Calculated properties

| Formula | Symmetry | Functional | Result |
|---|---|---|---|
| OsAsP | Pmn21 | the study of doping limits (r²SCAN, against HSE06's band edges) | p-type pinning energy relative to the VBM -0.35 eV; upper limit of the Fermi level under n-type doping, measured down from the CBM -0.98 eV |
| rhombohedral ordered Sr₀.₂₅Ca₀.₇₅Se | R-3m, no. 166 | the study of doping limits (r²SCAN+rVV10, against HSE06's band edges) | p-type pinning energy relative to the VBM -0.58 eV; upper limit of the Fermi level under n-type doping, measured down from the CBM -1.21 eV; larger of the doping-limit offsets EC − E_lim(n) and E_lim(p) − EV -0.58 eV |
| orthorhombic Zn₂PtO₄ | Cmm2, no. 35 | the study of doping limits (r²SCAN, against HSE06's band edges) | p-type pinning energy relative to the VBM 0.06 eV; upper limit of the Fermi level under n-type doping, measured down from the CBM 1.22 eV; lesser of the p-type doping limit above EV and the n-type doping limit below EC 0.06 eV |
| orthorhombic BaAu₂O₄ | Cmmm, no. 65 | the study of doping limits (r²SCAN, against HSE06's band edges) | p-type pinning energy relative to the VBM 0.82 eV; upper limit of the Fermi level under n-type doping, measured down from the CBM -0.08 eV |
| CsYTe2 | R-3m | the study of doping limits (r²SCAN+rVV10, against HSE06's band edges) | p-type pinning energy relative to the VBM -0.63 eV; upper limit of the Fermi level under n-type doping, measured down from the CBM -1.03 eV |
| delafossite LaCuO2 | R-3m | the study of doping limits (r²SCAN, against HSE06's band edges) | p-type pinning energy relative to the VBM 0.51 eV |
| triclinic Ga₁₆Al₁₅Si₂As₃₁ | P1, no. 1 | the study of doping limits (r²SCAN, against HSE06's band edges) | p-type pinning energy relative to the VBM 0.67 eV; upper limit of the Fermi level under n-type doping, measured down from the CBM 0.70 eV; lesser of the p-type doping limit above EV and the n-type doping limit below EC 0.67 eV |
| orthorhombic K₂As₃ | Fddd, no. 70 | the study of doping limits (r²SCAN, against HSE06's band edges) | p-type pinning energy relative to the VBM -0.38 eV; upper limit of the Fermi level under n-type doping, measured down from the CBM -0.29 eV |
| hexagonal ordered Ga₀.₅Al₀.₅Te | P6₃mc, no. 186 | the study of doping limits (r²SCAN+rVV10, against HSE06's band edges) | p-type pinning energy relative to the VBM -0.83 eV |
| monoclinic Ga₃AsS₃ | Cm, no. 8 | the study of doping limits (r²SCAN+rVV10, against HSE06's band edges) | p-type pinning energy relative to the VBM 0.90 eV; upper limit of the Fermi level under n-type doping, measured down from the CBM 0.34 eV; lesser of the p-type doping limit above EV and the n-type doping limit below EC 0.34 eV |
| rhombohedral ZnAlAsSe | R3m, no. 160 | the study of doping limits (r²SCAN+rVV10, against HSE06's band edges) | p-type pinning energy relative to the VBM 0.36 eV; upper limit of the Fermi level under n-type doping, measured down from the CBM 0.58 eV; lesser of the p-type doping limit above EV and the n-type doping limit below EC 0.36 eV |
| tetragonal CdInAlSnN₄ | I-4, no. 82 | the study of doping limits (r²SCAN, against HSE06's band edges) | p-type pinning energy relative to the VBM 2.35 eV; upper limit of the Fermi level under n-type doping, measured down from the CBM -1.09 eV |
| GeSi7 | P63mc | the study of doping limits (r²SCAN, against HSE06's band edges) | p-type pinning energy relative to the VBM -1.49 eV; upper limit of the Fermi level under n-type doping, measured down from the CBM -1.22 eV |
| rhombohedral GaSiSe | R-3m, no. 166 | the study of doping limits (r²SCAN+rVV10, against HSE06's band edges) | p-type pinning energy relative to the VBM -0.74 eV; upper limit of the Fermi level under n-type doping, measured down from the CBM -0.03 eV |
| AgGa5Se8 | P1 | the study of doping limits (r²SCAN+rVV10, against HSE06's band edges) | p-type pinning energy relative to the VBM 0.58 eV; upper limit of the Fermi level under n-type doping, measured down from the CBM 0.66 eV; lesser of the p-type doping limit above EV and the n-type doping limit below EC 0.58 eV |
| monoclinic Zn₂Au₃TaO₆ | C2/m, no. 12 | the study of doping limits (r²SCAN, against HSE06's band edges) | p-type pinning energy relative to the VBM -0.52 eV; upper limit of the Fermi level under n-type doping, measured down from the CBM 1.77 eV |
| rhombohedral LiSbS₂ | R-3, no. 148 | the study of doping limits (r²SCAN, against HSE06's band edges) | p-type pinning energy relative to the VBM 1.34 eV; upper limit of the Fermi level under n-type doping, measured down from the CBM 0.41 eV; lesser of the p-type doping limit above EV and the n-type doping limit below EC 0.41 eV |
| cubic potassium thioantimonite (K₃SbS₃) | P2₁3, no. 198 | the study of doping limits (r²SCAN+rVV10, against HSE06's band edges) | p-type pinning energy relative to the VBM 0.01 eV; upper limit of the Fermi level under n-type doping, measured down from the CBM 0.51 eV |
| monoclinic copper germanium sulfide | - | the study of doping limits (r²SCAN, against HSE06's band edges) | p-type pinning energy relative to the VBM -0.52 eV; upper limit of the Fermi level under n-type doping, measured down from the CBM 0.33 eV |
| rhombohedral ZnMoN₂ | R3m, no. 160 | the study of doping limits (r²SCAN, against HSE06's band edges) | p-type pinning energy relative to the VBM -0.46 eV; upper limit of the Fermi level under n-type doping, measured down from the CBM 0.97 eV |
| tetragonal RbGaGe₄Se₁₀ | I-4, no. 82 | the study of doping limits (r²SCAN+rVV10, against HSE06's band edges) | p-type pinning energy relative to the VBM 0.94 eV; upper limit of the Fermi level under n-type doping, measured down from the CBM 0.85 eV; lesser of the p-type doping limit above EV and the n-type doping limit below EC 0.85 eV |
| monoclinic LiAgMgZn₃Al₂O₈ | P2, no. 3 | the study of doping limits (r²SCAN, against HSE06's band edges) | p-type pinning energy relative to the VBM 1.25 eV; upper limit of the Fermi level under n-type doping, measured down from the CBM 1.15 eV; lesser of the p-type doping limit above EV and the n-type doping limit below EC 1.15 eV |
| Ag2Te3O8 | P-1 | the study of doping limits (r²SCAN, against HSE06's band edges) | p-type pinning energy relative to the VBM 0.74 eV |
| tetragonal titania (TiO₂) | I4/mmm, no. 139 | the study of doping limits (r²SCAN, against HSE06's band edges) | p-type pinning energy relative to the VBM 1.21 eV; upper limit of the Fermi level under n-type doping, measured down from the CBM -1.00 eV |
| triclinic In₂SiO₅ | P-1, no. 2 | the study of doping limits (r²SCAN+rVV10, against HSE06's band edges) | p-type pinning energy relative to the VBM 1.21 eV; upper limit of the Fermi level under n-type doping, measured down from the CBM -0.84 eV |
| rhombohedral WSi₂N₄ | R3m, no. 160 | the study of doping limits (r²SCAN+rVV10, against HSE06's band edges) | p-type pinning energy relative to the VBM -2.06 eV; upper limit of the Fermi level under n-type doping, measured down from the CBM -0.35 eV; larger of the doping-limit offsets EC − E_lim(n) and E_lim(p) − EV -0.35 eV |
| B1 cadmium sulphide | - | the study of doping limits (r²SCAN+rVV10, against HSE06's band edges) | p-type pinning energy relative to the VBM 0.02 eV; upper limit of the Fermi level under n-type doping, measured down from the CBM -0.90 eV |
| half-Heusler zirconium nickel tin | - | the study of doping limits (r²SCAN, against HSE06's band edges) | p-type pinning energy relative to the VBM -0.47 eV; upper limit of the Fermi level under n-type doping, measured down from the CBM -1.02 eV |
| Tl3VO4 | P63 | the study of doping limits (r²SCAN+rVV10, against HSE06's band edges) | p-type pinning energy relative to the VBM 0.43 eV; upper limit of the Fermi level under n-type doping, measured down from the CBM 0.32 eV |
| triclinic ScS₂ | P-1, no. 2 | the study of doping limits (r²SCAN, against HSE06's band edges) | p-type pinning energy relative to the VBM 0.02 eV; upper limit of the Fermi level under n-type doping, measured down from the CBM 0.98 eV |
| monoclinic Na₆Mg₃Si₄Se₁₂ | P2, no. 3 | the study of doping limits (r²SCAN+rVV10, against HSE06's band edges) | p-type pinning energy relative to the VBM 1.28 eV; upper limit of the Fermi level under n-type doping, measured down from the CBM 1.53 eV; lesser of the p-type doping limit above EV and the n-type doping limit below EC 1.28 eV |
| Mg2VN3 | Cmc21 | the study of doping limits (r²SCAN+rVV10, against HSE06's band edges) | p-type pinning energy relative to the VBM 0.99 eV; upper limit of the Fermi level under n-type doping, measured down from the CBM -0.30 eV; larger of the doping-limit offsets EC − E_lim(n) and E_lim(p) − EV 0.99 eV |